formula; symmetry; method; result
Sr2AuIn7; P-4m2; r2SCAN; "interband part of Im ε(ω) at a photon energy of 3 eV 13; interband part of Im ε(ω) at a photon energy of 5 eV 3.8"
Y2IrGa6; C2/m; r2SCAN; "interband part of Im ε(ω) at a photon energy of 0.5 eV 59; interband part of Im ε(ω) at a photon energy of 0.75 eV 44; interband part of Im ε(ω) at a photon energy of 1 eV 36; interband part of Im ε(ω) at a photon energy of 1.25 eV 33; interband part of Im ε(ω) at a photon energy of 1.5 eV 25; interband part of Im ε(ω) at a photon energy of 2 eV 22"
Mg3Rh2Au; P4/mmm, No. 123; r2SCAN; "interband part of Im ε(ω) at a photon energy of 3 eV 8.8; interband part of Im ε(ω) at a photon energy of 5 eV 4.3"
PtAgZn2; Fm-3m, No. 225; r2SCAN; "interband part of Im ε(ω) at a photon energy of 0.5 eV 62; interband part of Im ε(ω) at a photon energy of 0.75 eV 38; interband part of Im ε(ω) at a photon energy of 1 eV 16; interband part of Im ε(ω) at a photon energy of 1.25 eV 8.6; interband part of Im ε(ω) at a photon energy of 1.5 eV 4.9; interband part of Im ε(ω) at a photon energy of 2 eV 2.0"
Ca2Pt2In3Ga; Cm, No. 8; r2SCAN; "interband part of Im ε(ω) at a photon energy of 0.5 eV 43; interband part of Im ε(ω) at a photon energy of 0.75 eV 23; interband part of Im ε(ω) at a photon energy of 1 eV 26; interband part of Im ε(ω) at a photon energy of 1.25 eV 22; interband part of Im ε(ω) at a photon energy of 1.5 eV 20; interband part of Im ε(ω) at a photon energy of 2 eV 15"
Pd4Ag3Au; I4/mmm, No. 139; r2SCAN; "interband part of Im ε(ω) at a photon energy of 0.5 eV 28; interband part of Im ε(ω) at a photon energy of 0.75 eV 21; interband part of Im ε(ω) at a photon energy of 1 eV 22; interband part of Im ε(ω) at a photon energy of 1.25 eV 20; interband part of Im ε(ω) at a photon energy of 1.5 eV 17; interband part of Im ε(ω) at a photon energy of 2 eV 13"
SrNbTeO6; P-31c; r2SCAN; "interband part of Im ε(ω) at a photon energy of 3 eV 0.03; interband part of Im ε(ω) at a photon energy of 5 eV 2.6"
TiCoAl; P63/mmc; r2SCAN; "interband part of Im ε(ω) at a photon energy of 0.5 eV 23; interband part of Im ε(ω) at a photon energy of 0.75 eV 32; interband part of Im ε(ω) at a photon energy of 1 eV 30; interband part of Im ε(ω) at a photon energy of 1.25 eV 32; interband part of Im ε(ω) at a photon energy of 1.5 eV 27; interband part of Im ε(ω) at a photon energy of 2 eV 29"
Pd7Cu4Sn; P-3m1; r2SCAN; "interband part of Im ε(ω) at a photon energy of 0.5 eV 55; interband part of Im ε(ω) at a photon energy of 0.75 eV 38; interband part of Im ε(ω) at a photon energy of 1 eV 32; interband part of Im ε(ω) at a photon energy of 1.25 eV 27; interband part of Im ε(ω) at a photon energy of 1.5 eV 21; interband part of Im ε(ω) at a photon energy of 2 eV 15"
Zr2InAl2; P4/mbm, No. 127; r2SCAN; "interband part of Im ε(ω) at a photon energy of 3 eV 15; interband part of Im ε(ω) at a photon energy of 5 eV 12"
ytterbium telluride; Fm-3m, No. 225; r²SCAN+rVV10; "interband part of Im ε(ω) at a photon energy of 0.5 eV 17; interband part of Im ε(ω) at a photon energy of 0.75 eV 9.5; interband part of Im ε(ω) at a photon energy of 1 eV 6.4; interband part of Im ε(ω) at a photon energy of 1.25 eV 4.9; interband part of Im ε(ω) at a photon energy of 1.5 eV 4.1; interband part of Im ε(ω) at a photon energy of 2 eV 2.8"
MgRh5Al4; P4/mmm, No. 123; r2SCAN; "interband part of Im ε(ω) at a photon energy of 0.5 eV 38; interband part of Im ε(ω) at a photon energy of 0.75 eV 21; interband part of Im ε(ω) at a photon energy of 1 eV 23; interband part of Im ε(ω) at a photon energy of 1.25 eV 24; interband part of Im ε(ω) at a photon energy of 1.5 eV 22; interband part of Im ε(ω) at a photon energy of 2 eV 18"
La6Pt5Au; C2/m, No. 12; r2SCAN; "interband part of Im ε(ω) at a photon energy of 3 eV 8.1; interband part of Im ε(ω) at a photon energy of 5 eV 5.8"
Ca3LaY2Te6; C2/m; r²SCAN+rVV10; "interband part of Im ε(ω) at a photon energy of 0.5 eV 1.0; interband part of Im ε(ω) at a photon energy of 0.75 eV 4.6; interband part of Im ε(ω) at a photon energy of 1 eV 3.9; interband part of Im ε(ω) at a photon energy of 1.25 eV 1.7; interband part of Im ε(ω) at a photon energy of 1.5 eV 1.6; interband part of Im ε(ω) at a photon energy of 2 eV 1.7"
Y4GaC2S; P-6m2, No. 187; r2SCAN; "interband part of Im ε(ω) at a photon energy of 3 eV 5.1; interband part of Im ε(ω) at a photon energy of 5 eV 7.6"
Y2Zn2In; Cmmm, No. 65; r2SCAN; "interband part of Im ε(ω) at a photon energy of 0.5 eV 70; interband part of Im ε(ω) at a photon energy of 0.75 eV 40; interband part of Im ε(ω) at a photon energy of 1 eV 18; interband part of Im ε(ω) at a photon energy of 1.25 eV 13; interband part of Im ε(ω) at a photon energy of 1.5 eV 18; interband part of Im ε(ω) at a photon energy of 2 eV 11"